At the RPBE level, a thin (11-20)-oriented layer of vanadium(III) nitride (ca. 8 Å thick) (remark: doubtful) shows a work function φ of 4.0 eV.

According to PBEsol, CuAl(110) surface [P4/mmm] (film 18.0 angstroms in thickness) has a work function φ of 4.5 eV.